Simulation summary

Na2AlScTeSe3 (C2/m) was studied in HSE06, where its hole conductivity effective mass (directional harmonic mean) equals 0.374 mₑ and its mixing energy relative to Na2AlScTe4 and Na2AlScSe4 in the P2/m structure equals 25.44 meV/atom.

W4Te5S3 (Cm, no. 8) was studied in optPBE-vdW, where its hole conductivity effective mass (directional harmonic mean) equals 1.772 mₑ and its mixing energy relative to WS2 and WTe2 in the P63/mmc structure equals 31.59 meV/atom.

Within PBEsol, Al4Se4TeS (Pmm2) is found to have a hole conductivity effective mass (directional harmonic mean) of 1.448 mₑ.

Within PBEsol, Be2MgZn5S8 (Amm2, no. 38) (remark: doubtful: it relaxed to a cell whose proportions differ from the given one's by over 8%) is found to have a hole conductivity effective mass (directional harmonic mean) of 0.439 mₑ and a mixing energy relative to BeZn3S4 and BeMg3S4 in the I-42m structure of 2.038 meV/atom.

MgGa2GeN4 (I-42m) was studied in r2SCAN+SOC, where its hole conductivity effective mass (directional harmonic mean) equals 0.559 mₑ.

Cs2GeF2BrCl3 (Fmm2, no. 42) was studied in r2SCAN (remark: doubtful), where its hole conductivity effective mass (directional harmonic mean) equals 1.303 mₑ.

Within OFR2, LaYLu2O6 (Pmn21, no. 31) is found to have a hole conductivity effective mass (directional harmonic mean) of 1.192 mₑ and a median of the optical transition energies of 8.363 eV.

KNaTa2O6 (P4/mmm, no. 123) was studied in PBEsol (remark: doubtful), where its hole conductivity effective mass (directional harmonic mean) equals 1.529 mₑ.

ZrHf2Se6 (P-31m, no. 162) was studied in rev-vdW-DF2 (remark: doubtful: the gap is so narrow that the bands may be inverted), where its hole conductivity effective mass (directional harmonic mean) equals 0.278 mₑ.

Within PBEsol, TlAsSe3 (P21, no. 4) is found to have a hole conductivity effective mass (directional harmonic mean) of 0.602 mₑ, a VRH shear modulus G of 7.05 GPa, an aggregate Young's modulus Y (VRH) of 18.96 GPa, a Poisson's ratio νH in the Hill approximation of 0.345 and a longitudinal acoustic velocity (polycrystalline average) of 2.196 km s⁻¹.

Within r2SCAN, RbAuSeS2 (C2/c, no. 15) is found to have a hole conductivity effective mass (directional harmonic mean) of 1.355 mₑ.

Within HSE06+D3(BJ), W4SnS10 (Cm) (remark: doubtful: the gap is so narrow that the bands may be inverted) is found to have a hole conductivity effective mass (directional harmonic mean) of 1.609 mₑ.